First-principles data

1. ordered Ba₀.₅Sr₀.₅As₂F₈ [C2/m]: rev-vdW-DF2 (remark: doubtful: the cell and its end members may not have kept one structure) mixing energy relative to BaAs₂F₈ and SrAs₂F₈ in the C2/m structure 4.846 meV atom⁻¹
2. CrAl₈(001) [I4/mmm], 7.8 Å thick film: DFT-LDA WF 4.51 eV
3. Nb₂B₃(001) [Cmcm], 7.8 Å thick film: HSE06 hybrid DFT WF 4.12 eV
4. LaAg₄Zn₈ [C2/m], neutral point defect Va_Zn (site 4 of 4), 26-site supercell, all Δμ = 0 relative to the elemental phases: PET-OMat-S (machine-learned potential) E_f 0.62 eV
5. AgZnIn [P3m1], neutral point defect Va_In, 27-site supercell, all Δμ = 0 relative to the elemental phases: DFT (PBEsol) E_f 0.45 eV
6. Zr₃NbGa₂C₂(11-20) [P3m1], 6.5 Å thick film: DFT (PBEsol) WF 3.08 eV
7. Cs₂K₂OsO₄(010) [C2/m], 6.4 Å thick film: DFT (PBEsol) largest local magnetic moment (spin contribution) 0.812 Bohr magnetons
8. CuAl2-type AgIn₂, point defect Au_In, substitution level 1/16: r2SCAN meta-GGA electronic density of states near the Fermi level (within about 0.4 eV) 0.361 states/eV per atom
9. L12 AgCu₃ [Pm-3m]: MS-B86bl (remark: doubtful) mean magnitude of the group velocity on the Fermi surface 8.504 10⁵ m/s
10. ordered In₀.₇₅Ga₀.₂₅Se₀.₅S₀.₅ [Cm], neutral point defect Va_In (next to 1 In, 2 S and 1 Se), 24-site supercell, all Δμ = 0 relative to the elemental phases: HSE06+D3(BJ) (remark: doubtful: it includes the strain energy of another functional's geometry) E_f 4.30 eV
11. Sc₃Rh₂In₄ [P-6], point defect Al_In (12-fold site), substitution level 1/12: r2SCAN+SOC electronic density of states near the Fermi level (within about 0.4 eV) 0.508 states/eV per atom
12. GaBSi4P2 [I-4]: DFT-LDA aggregate compressional wave velocity VP 8.065 km/s, transverse wave speed cT in a polycrystalline solid 4.877 km/s, Debye temperature derived from elastic moduli 621.6 K
13. GdPt₂In, thin (10-10)-oriented layer, t ≈ 8 Å, outermost Gd atoms replaced with La: DFT (PBEsol) electronic density of states near the Fermi level (within about 0.2 eV) 0.498 states/eV per atom, spin polarisation near the Fermi level 0.70 %, largest local magnetic moment (spin contribution) 6.929 Bohr magnetons
14. La₆P₅S(010) [C2/m], 6.3 Å thick film: DFT (PBEsol) WF 3.18 eV
15. In₅N₂P₃(010) [Cm], 7.8 Å thick film: DFT-LDA electron affinity (EA) 4.64 eV
16. PtPd₂Cu₉ [P4/mmm], neutral point defect Va_Cu (site 2 of 4), 48 atoms/cell: HSE06 hybrid DFT electronic density of states near the Fermi level (within about 0.4 eV) 0.241 states/eV per atom
17. Hf3Co2Cu [P4/mmm]: r2SCAN+rVV10 electronic density of states near the Fermi level (within about 0.4 eV) 0.859 states/eV per atom
18. ordered CaTe₀.₇₅Se₀.₂₅ [Pm-3m], neutral point defect Te_Se, 32-site supercell, all Δμ = 0 relative to the elemental phases: DFT (PBEsol) E_f 0.45 eV
19. Ti₂NiAs(100) [P2₁/m], 9.3 Å thick film: r2SCAN meta-GGA WF 4.14 eV
20. MgTeMoO₆ [P2₁2₁2]: DD-r2SCANH median optical transition energy 9.130 eV
21. VCo₂Si₃ [R3m]: AM05 electronic density of states near the Fermi level (within about 0.4 eV) 0.501 states/eV per atom
22. TiIn₂ [Cmmm]: DFT (PBEsol) electronic density of states near the Fermi level (within about 0.2 eV) 0.517 states/eV per atom, GH 45.96 GPa, Young's modulus E in the Hill approximation 118.1 GPa, VRH Poisson's ratio 0.284, aggregate compressional wave velocity VP 4.429 km/s, transverse wave speed cT in a polycrystalline solid 2.431 km/s
23. ordered WS₁.₅Se₀.₅ [Pc], 2D sheet, number of layers: 1: rVV10 (remark: doubtful) electron affinity (EA) 3.74 eV
24. Co₃Ni₂O₈ [C2/m], neutral point defect Va_Ni, 26 atoms/cell: r2SCAN meta-GGA (remark: doubtful) avg. 1NN radial relaxation around the defect (+ outward, − inward) 0.087 Å, maximum atomic displacement in the host lattice 0.142 Å
25. Ti₅Pd₃ [P4/mmm], neutral point defect Va_Pd (site 2 of 2), 32 atoms/cell: r2SCAN+SOC electronic density of states near the Fermi level (within about 0.4 eV) 0.905 states/eV per atom
26. Ir₂NiCu₂Al₃ [Cmm2], neutral point defect Va_Cu, 32 atoms/cell: BLYP electronic density of states near the Fermi level (within about 0.4 eV) 0.510 states/eV per atom
27. MgZr₂In(100) [I4/mmm], 10.9 Å thick film: r2SCAN+SOC electronic density of states near the Fermi level (within about 0.2 eV) 1.087 states/eV per atom
28. wurtzite-derived Mg₂PN₃, point defect Au_P, 25% Au doping: r2SCAN meta-GGA total spin moment per cell 2 Bohr magnetons, largest local magnetic moment (spin contribution) 0.469 Bohr magnetons
29. La2Pd4AgSi3 [P-4m2], Sb substituting for Si (4-fold site), 1 in 12: r2SCAN+SOC substitution energy E_sub -0.72 eV
30. ZrI₂Cl [Amm2], neutral point defect Va_I (site 3 of 3), 32-site supercell, all Δμ = 0 relative to the elemental phases: rVV10 E_f 3.41 eV
31. Ta₃W₂Mo₃(010) [Immm], 6.7 Å thick film: HSE06 hybrid DFT theoretical VBM–CBM gap 0.00 eV
32. InGa2Al5As8 [Cm]: B3LYP+SOC theoretical widest band gap in the vicinity of the Fermi level 1.972 eV, theoretical ε(lowest unoccupied) − ε(highest occupied) 1.972 eV